First-principles data

Co(NH₃)₃(H₂O)₃³⁺ (aq), six-coordinate octahedral, total spin 0
functional: B3LYP-D4/C-PCM with 12 explicit outer waters
remark: a species may have a lower form
⟨r(Co–NH₃)⟩: 1.936 Å
average Co–O distance to the coordinated water molecules: 1.964 Å
n_HB donated to outer-shell waters: 10
number of solute–outer water hydrogen bonds with the solute as acceptor: 1